First-principles data

Task: estimate the DFT-r2SCAN result for tetragonal CuPt2Pd5 (I4/mmm).
Answer: Pt-site V_zz -1.55 ×10²¹ V/m² and EFG asymmetry (Pt) 0.00

Task: estimate the DFT-r2SCAN result for Ba6Au2As (Pnnm).
Answer: Au-site V_zz 7.22 ×10²¹ V/m², EFG asymmetry (Au) 0.04, Au quadrupolar coupling magnitude 95.5 MHz and position of the highest-frequency peak in the gold NQR spectrum 47.7 MHz

Q: What does DD-RSH-CAM give for F on O's site in baddeleyite-type TiO2 (P21/c) (site 4e at 0.44 0.18 0.65) (remark: further charges may be stable)?
A: The E_CBM - E(0/+) is 0.98 eV.

Task: estimate the DFT-r2SCAN result for orthorhombic Fe2MgLa2 (Cmmm).
Answer: magnon stiffness constant D 1210 meV Å² and exchange stiffness constant A_ex 16 pJ/m

Task: estimate the DFT-r2SCAN result for amorphous Sc1O0.91N0.39 on Ge (remark: a learned potential made the glass; this method failed its lab check).
Answer: ρ (insulator) 3.646 g/cc and insulator's high-frequency relative permittivity ε_∞ 5.119

Q: What does HSE06 with spin–orbit coupling give for holes in PtO (P42/mmc)?
A: The Seebeck coefficient α for a doping density of 1e+18/cm³ at 900 K is 496 μV K⁻¹, the Seebeck coefficient α for a doping density of 1e+19/cm³ at 900 K is 439 μV K⁻¹, the Seebeck coefficient α for a doping density of 1e+20/cm³ at 900 K is 268 μV K⁻¹ and the Seebeck coefficient α for a doping density of 1e+21/cm³ at 900 K is 160 μV K⁻¹.

Task: estimate the DFT-r2SCAN result for the 193Ir Mössbauer spectrum of orthorhombic Pt14IrCo (Amm2).
Answer: Mössbauer quadrupole splitting of iridium 0.43 mm/s, Ir-site V_zz 2.52 ×10²¹ V/m² and EFG asymmetry (Ir) 0.81

Task: estimate the DFT-r2SCAN result for orthorhombic lead aluminate (PbAl2O4) (Ama2) (remark: signs depend on the cell's orientation).
Answer: electronic contribution to the Pockels coefficient r51 -0.08 pm/V and electronic contribution to the Pockels coefficient r13 -0.08 pm/V

Task: estimate the r²SCAN with spin–orbit coupling result for CaPbO3 (Pnma) (remark: The undoped crystal's own electrons and holes change the coefficient by 10 μV/K or more up to 10¹⁸ per cm³ at 900 K, and the second set's often at heavier doping and lower temperature too. Those values hang on the gap, and on giving electrons and holes the same relaxation time. r2SCAN usually makes a gap too narrow. HSE06 gives these bands a gap of 1.70 eV).
Answer: intrinsic electrical conductivity in the a direction divided by the relaxation time at 600 K 6.4e-05 ×10¹⁸ per Ω m s, conductivity-to-relaxation-time ratio (undoped, b direction, 600 K) 6.4e-05 ×10¹⁸ per Ω m s and intrinsic c-axis conductivity per unit relaxation time (σ_c/τ) at T = 600 K 4.9e-05 ×10¹⁸ per Ω m s

Task: estimate the r²SCAN with spin–orbit coupling result for orthorhombic lead cyanamide (PbCN2) (Pnma).
Answer: electrical conductivity per relaxation time σ/τ of the undoped material at 900 K 0.00016 ×10¹⁸ per Ω m s

Q: What does DFT-r2SCAN give for V2MoPt (P4/mmm)?
A: The Pt-site V_zz is -16.2 ×10²¹ V/m² and the EFG asymmetry (Pt) is 0.00.

Q: What does r²SCAN+rVV10 give for TiN(001) on TiC(110) (rock salt structure)?
A: The ideal work of separation (W_sep) is 2.47 J/m², the effective work of adhesion min(W_sep, 2γ_metal) is 2.47 J/m² and the equilibrium wetting angle θ_eq is 67 °.

Q: What does r²SCAN+rVV10 give for Sr6IrSb2 (P-62m)?
A: The Ir-site V_zz is -0.84 ×10²¹ V/m², the EFG asymmetry (Ir) is 0.00, the Ir quadrupolar coupling magnitude is 16.5 MHz and the position of the highest-frequency peak in the iridium NQR spectrum is 8.26 MHz.

Task: estimate the DFT-r2SCAN result for monoclinic AlIr2Ca2 (C2/c).
Answer: Ir quadrupolar coupling magnitude 651 MHz and position of the highest-frequency peak in the iridium NQR spectrum 329 MHz

Q: What does r²SCAN+rVV10 with HSE06 band edges give for V_Sn in rhombohedral SnGe7Te8 (R3m) (under the most favorable growth conditions for the defect) (remark: Its formation energy is below zero at every Fermi level, so either the crystal takes up this defect in bulk, or a competing phase that would limit it isn't listed)?
A: The E_form at the VBM (q = 0) is -0.33 eV, the E_form at the VBM (q = -1) is -0.33 eV and the E_form at the VBM (q = -2) is -0.32 eV.

Q: What does DFT-r2SCAN give for Y3Al2Si2 (Immm)?
A: The ħω_p is 2.49 eV, the square root of the mean-square Fermi velocity is 4.07 ×10⁵ m/s, the product of resistivity and mean free path is 35.7 ×10⁻¹⁶ Ω m², the lowest plasma frequency ω_p is 1.36 eV, the maximum plasma frequency is 3.55 eV and the ρλ product along the best axis is 18.9 ×10⁻¹⁶ Ω m².

Q: What does DFT-r2SCAN give for orthorhombic Zn4AgIrLa2 (Amm2)?
A: The Ir-site V_zz is 38.4 ×10²¹ V/m², the EFG asymmetry (Ir) is 0.22, the Ir quadrupolar coupling magnitude is 757 MHz and the position of the highest-frequency peak in the iridium NQR spectrum is 382 MHz.

Task: estimate the r²SCAN+rVV10 and r²SCAN result for trigonal Ca2BaS3 (P-3m1).
Answer: polaron effective mass m_p* (holes) 1.1 m0

Q: What does r²SCAN with spin–orbit coupling give for Mn2FeS4 (Imma)?
A: The MAE/V is 0.16 MJ/m³, the anisotropy energy E_ani is 0.042 meV per magnetic atom, the anisotropy field is 1.1 T, the κ (magnetic hardness) is 1.23 and the theoretical maximum energy product is 26 kJ/m³.

Task: estimate the HSE06 with spin–orbit coupling result for 2H-MoSeS (P63mc).
Answer: intrinsic S at 600 K -178 μV K⁻¹

Task: estimate the DFT-r2SCAN result for orthorhombic Ga4CuIrSr2 (Amm2).
Answer: Ir-site V_zz 16.6 ×10²¹ V/m², EFG asymmetry (Ir) 0.02, Ir quadrupolar coupling magnitude 328 MHz, position of the highest-frequency peak in the iridium NQR spectrum 164 MHz and EFG asymmetry (Cu) 0.19

Q: What does DFT-r2SCAN give for orthorhombic MnV2B2 (Immm) (remark: The state that began with all its spins parallel has moments of quite other sizes and reversed spins on V, and lies 6.0 meV per spin above this order in r2SCAN, which is far less than spins in those directions do in the model. So its spins don't follow the model, and none of these values can be relied on)?
A: The Curie–Weiss temperature is 103 K.

Task: estimate the HSE06 with spin–orbit coupling result for hole transport in tetragonal Ag2SrO4 (I41/a) (remark: The holes are so heavy that they may hop rather than move in bands, which the calculation assumes).
Answer: (S²σ/τ)_max at T = 300 K 16 ×10¹⁰ W/(m K² s), (S²σ/τ)_max at T = 600 K 18 ×10¹⁰ W/(m K² s) and (S²σ/τ)_max at T = 900 K 19 ×10¹⁰ W/(m K² s)

Q: What does r²SCAN with spin–orbit coupling give for tetragonal RhNi4Co4 (I4/mmm)?
A: The m_orb(Rh) for M ∥ c is 0.060 μB and the m_orb(Rh) for M ∥ a is 0.067 μB.